Computed values

orthorhombic ScTi3C4 (space group Cmmm) was studied in MACE-MPA-0 (machine-learned potential), where its formation energy equals -0.73 eV/atom. rhombohedral Rh3Cu3Al2 (space group R-3m) (pressurized to 2 GPa) was studied in DFT (PBE), where its density of states within about 0.2 eV of the Fermi level equals 0.737 states/eV per atom. In3GaP4 (space group P-43m) (-3% biaxial strain in the (001) plane) was studied in PBE+D3, where its electron effective mass equals 0.08 m_e. Within DFT (r2SCAN), cubic perovskite AlBiO3 (space group Pm-3m) is found to have an electron effective mass of 0.21 m_e. MgGeTi2O6 (space group R3) (-1.5% biaxial strain in the (11-20) plane) was studied in DFT (PBEsol), where its hole mass (harmonic mean over directions) equals 5.834 m_e, its energy relative to the unstrained cell equals 3.647 meV/atom and its mean in-plane stress, positive in tension equals -3.434 GPa. Within DFT (PBE), orthorhombic SnGeSi (space group Pmm2) is found to have a density of states within about 0.4 eV of the Fermi level of 0.091 states/eV per atom. Within DFT (PBEsol), orthorhombic Mg2ZnO3 (space group Pmmm) (pressurized to 1.5 GPa) is found to have a lattice constant a of 2.987 Å, a lattice constant b of 4.217 Å, a lattice constant c of 8.952 Å, a density of 4.771 g/cm³, a mean distance to the nearest neighbour of 2.102 Å and a shortest distance from O to its first shell of neighbours of 2.083 Å. orthorhombic VWN2 (space group Pmm2) was studied in DFT (PBEsol), where its density of states within about 0.2 eV of the Fermi level equals 0.460 states/eV per atom, its shear modulus (Hill average) equals 245.4 GPa and its Young's modulus (Hill average) equals 605.2 GPa. Ti4Co3Ni5Sn4 (space group P-43m) was studied in SevenNet-0 (machine-learned potential), where its volume equals 14.2 Å³/atom. Hg3Al2S6 (space group R3) was studied in HSE06@PBE, where its calculated smallest direct gap equals 2.038 eV. Within DFT (r2SCAN), cubic ScN (space group Fm-3m) (pressurized to 16 GPa) (remark: doubtful: the gap is so narrow that the bands may be crossed or inverted) is found to have a calculated band gap of 0.13 eV. Experimentally, ScN (Fm-3m) at ambient pressure has a band gap of 0.9 eV. Within hybrid DFT (HSE06), a sheet of SnS is found to have a calculated smallest direct gap of 1.963 eV. Within DFT (PBEsol), orthorhombic Ti2ZnSn (space group Pmmm) (pressurized to 3 GPa) is found to have a lattice constant a of 2.902 Å, a lattice constant b of 3.984 Å, a lattice constant c of 5.642 Å, a density of 7.124 g/cm³, a mean distance to the nearest neighbour of 2.735 Å and a shortest distance from Ti to its first shell of neighbours of 2.659 Å. Within PBEsol+D3(BJ), monoclinic Sn2ZnO3 (space group C2/m) is found to have a hole mass (harmonic mean over directions) of 0.804 m_e. Within DFT (LDA), orthorhombic In2GaAlSb4 (space group Pmm2) is found to have a transverse speed of sound in a polycrystal of 2.223 km/s and an elastic Debye temperature of 235.1 K. WP2 (space group Cmc21) (-1% uniaxial strain along [010]) was studied in DFT (PBE), where its longest distance from P to its first shell of neighbours equals 2.165 Å and its mean transverse strain equals 0.243 %.